Simulation summary

Q: What does r²SCAN give for an O atom (bonded to 2 In and 1 Ga; 2.81 Å from the defect) at an O vacancy holding one H (charge +1; as H on metal; the missing O was bonded to 3 Ga; nearest metals Ga at 1.7 Å, Ga at 1.9 Å, Ga at 2.4 Å, Ga at 3.6 Å and Ga at 3.8 Å) in non-crystalline In–Ga–Zn oxide with [In]:[Ga]:[Zn] = 1:4:1 (remark: not checked against measurements; a learned potential made the glass; without the cell's charged background, about 0.2 eV higher per unit of positive charge; with the core hole its sign may differ)?
A: The initial-state O 1s binding-energy shift (relative to its element's mean in the defect-free film) is -0.06 eV and the initial-state O 1s binding-energy shift (relative to the same atom without the defect) is 0.11 eV.

Task: estimate the r²SCAN result for an O atom (bonded to 3 Ga and 1 Zn; 2.87 Å from the defect) at an O vacancy (charge 0; the missing O was bonded to 1 Ga and 2 Zn; nearest metals Ga at 1.5 Å, Zn at 1.6 Å, Zn at 1.7 Å, Zn at 3.5 Å and Zn at 3.6 Å) in a-Ga-Zn-O (cation ratio Ga:Zn = 1:1) (remark: not checked against measurements; a learned potential made the glass; with the core hole its sign may differ).
Answer: initial-state O 1s binding-energy shift (relative to its element's mean in the defect-free film) -0.19 eV and initial-state O 1s binding-energy shift (relative to the same atom without the defect) -0.04 eV

Task: estimate the r²SCAN result for an O atom (bonded to 3 Ga; 3.79 Å from the defect) at an O vacancy with one H 3.5 Å away (charge -1; as H on metal; the missing O was bonded to 2 Ga and 1 Zn; the metals nearest to the vacant site are Ga at 1.3 Å, Ga at 1.8 Å, Zn at 2.1 Å, Ga at 3.2 Å and Ga at 3.5 Å) in a-Ga-Zn-O (cation ratio Ga:Zn = 2:1) (remark: not checked against measurements; a learned potential made the glass; metals trap two of the electrons; without the cell's charged background, about 0.2 eV higher per unit of positive charge; with the core hole its sign may differ).
Answer: initial-state O 1s binding-energy shift (relative to its element's mean in the defect-free film) 0.12 eV and initial-state O 1s binding-energy shift (relative to the same atom without the defect) 0.03 eV

Task: estimate the r²SCAN result for an O atom (bonded to 2 In and 2 Zn; 2.94 Å from the defect) at an O vacancy (charge +2; the missing O was bonded to 2 In and 2 Zn; nearest metals Zn at 2.2 Å, In at 2.5 Å, Zn at 2.6 Å, In at 2.6 Å and Zn at 3.3 Å) in a-In-Zn-O (cation ratio In:Zn = 1:2) (remark: not checked against measurements; a learned potential made the glass; without the cell's charged background, about 0.2 eV higher per unit of positive charge; with the core hole its sign may differ).
Answer: initial-state O 1s binding-energy shift (relative to its element's mean in the defect-free film) 0.30 eV and initial-state O 1s binding-energy shift (relative to the same atom without the defect) 0.44 eV

Q: What does r²SCAN give for an O atom (bonded to 1 In and 3 Zn; 3.51 Å from the defect) at an O vacancy (charge +2; the missing O was bonded to 2 In and 2 Zn; nearest metals Zn at 2.1 Å, In at 2.4 Å, Zn at 2.5 Å, In at 2.7 Å and In at 3.2 Å) in a-In-Zn-O (cation ratio In:Zn = 2:1) (remark: not checked against measurements; a learned potential made the glass; without the cell's charged background, about 0.2 eV higher per unit of positive charge; with the core hole its sign may differ)?
A: The initial-state O 1s binding-energy shift (relative to its element's mean in the defect-free film) is 0.11 eV and the initial-state O 1s binding-energy shift (relative to the same atom without the defect) is 0.10 eV.

Task: estimate the r²SCAN result for an O atom (bonded to 1 In and 3 Zn; 2.61 Å from the defect) at an O vacancy holding two H (charge +2; as one H on metal and a hydroxyl; the missing O was bonded to 2 In and 1 Ga; nearest metals Ga at 1.8 Å, In at 2.3 Å, In at 2.4 Å, Zn at 3.4 Å and Zn at 3.7 Å) in non-crystalline In–Ga–Zn oxide with [In]:[Ga]:[Zn] = 5:1:6 (remark: not checked against measurements; a learned potential made the glass; without the cell's charged background, about 0.2 eV higher per unit of positive charge; with the core hole its sign may differ).
Answer: initial-state O 1s binding-energy shift (relative to its element's mean in the defect-free film) -0.08 eV and initial-state O 1s binding-energy shift (relative to the same atom without the defect) 0.01 eV

Task: estimate the r²SCAN result for an O atom (bonded to 4 Zn; 3.04 Å from the defect) at interstitial H (charge -1; as a hydroxyl; nearest metals Zn at 2.2 Å, Zn at 2.3 Å, Zn at 2.4 Å, Zn at 2.4 Å and Zn at 2.5 Å) in a-In-Zn-O (cation ratio In:Zn = 1:5) (remark: not checked against measurements; a learned potential made the glass; metals trap two of the electrons, and in HSE06 such forms are almost never as stable as charge +1; includes a lasting rearrangement of the glass; without the cell's charged background, about 0.2 eV higher per unit of positive charge; with the core hole its sign may differ).
Answer: initial-state O 1s binding-energy shift (relative to its element's mean in the defect-free film) 0.07 eV and initial-state O 1s binding-energy shift (relative to the same atom without the defect) 0.05 eV

Task: estimate the r²SCAN result for an O atom (bonded to 2 In and 1 Ga; 3.91 Å from the defect) at interstitial H (charge -1; as H on metal; nearest metals In at 1.8 Å, In at 2.1 Å, In at 2.8 Å, In at 2.9 Å and In at 3.5 Å) in a-In-Ga-O (cation ratio In:Ga = 3:1) (remark: not checked against measurements; a learned potential made the glass; usually not the lowest form at this charge; without the cell's charged background, about 0.2 eV higher per unit of positive charge; with the core hole its sign may differ).
Answer: initial-state O 1s binding-energy shift (relative to its element's mean in the defect-free film) -0.11 eV and initial-state O 1s binding-energy shift (relative to the same atom without the defect) -0.10 eV

Q: What does r²SCAN give for an O atom (bonded to 2 Ga and 1 Zn; 3.98 Å from the defect) at an O vacancy (charge +2; the missing O was bonded to 2 Ga and 1 Zn; nearest metals Zn at 2.8 Å, Ga at 2.9 Å, Ga at 3.0 Å, Zn at 3.0 Å and Ga at 3.3 Å) in a-Ga-Zn-O (cation ratio Ga:Zn = 1:2) (remark: not checked against measurements; a learned potential made the glass; includes a lasting rearrangement of the glass; without the cell's charged background, about 0.2 eV higher per unit of positive charge; with the core hole its sign may differ)?
A: The initial-state O 1s binding-energy shift (relative to its element's mean in the defect-free film) is 0.30 eV and the initial-state O 1s binding-energy shift (relative to the same atom without the defect) is 0.14 eV.

Q: What does r²SCAN give for an O atom (bonded to 2 In and 1 Ga; to 2 In and 2 Ga without the defect; 3.11 Å from the defect) at an O vacancy holding one H (charge -1; as H on metal; the missing O was bonded to 1 Ga and 3 Zn; nearest metals Zn at 1.6 Å, Zn at 1.8 Å, Ga at 1.9 Å, Zn at 2.0 Å and In at 3.4 Å) in InGaZnO$_{4}$ with an amorphous structure (remark: not checked against measurements; a learned potential made the glass; metals trap two of the electrons, and in HSE06 such forms are almost never as stable as charge +1; without the cell's charged background, about 0.2 eV higher per unit of positive charge; with the core hole its sign may differ)?
A: The initial-state O 1s binding-energy shift (relative to its element's mean in the defect-free film) is -0.39 eV and the initial-state O 1s binding-energy shift (relative to the same atom without the defect) is -0.30 eV.

Q: What does r²SCAN give for an O atom (bonded to 4 In; 2.53 Å from the defect) at an O vacancy with one H 3.9 Å away (charge -1; as H on metal; the missing O was bonded to 2 In and 1 Zn; the metals nearest to the vacant site are Ga at 1.1 Å, Zn at 1.8 Å, Zn at 2.0 Å, In at 3.3 Å and Zn at 3.4 Å) in non-crystalline In–Ga–Zn oxide with [In]:[Ga]:[Zn] = 3:1:1 (remark: not checked against measurements; a learned potential made the glass; it may ionize in a larger cell; metals trap two of the electrons, and in HSE06 such forms are almost never as stable as charge +1; without the cell's charged background, about 0.2 eV higher per unit of positive charge; with the core hole its sign may differ)?
A: The initial-state O 1s binding-energy shift (relative to its element's mean in the defect-free film) is -0.02 eV and the initial-state O 1s binding-energy shift (relative to the same atom without the defect) is -0.17 eV.

Q: What does r²SCAN give for an O atom (bonded to 1 Ga and 3 Zn; 3.64 Å from the defect) at an O vacancy (charge 0; the missing O was bonded to 1 Ga and 3 Zn; nearest metals Ga at 1.6 Å, Zn at 1.6 Å, Zn at 2.1 Å, Zn at 2.4 Å and Ga at 3.4 Å) in non-crystalline In–Ga–Zn oxide with [In]:[Ga]:[Zn] = 1:3:6 (remark: not checked against measurements; a learned potential made the glass; with the core hole its sign may differ)?
A: The initial-state O 1s binding-energy shift (relative to its element's mean in the defect-free film) is 0.21 eV and the initial-state O 1s binding-energy shift (relative to the same atom without the defect) is 0.15 eV.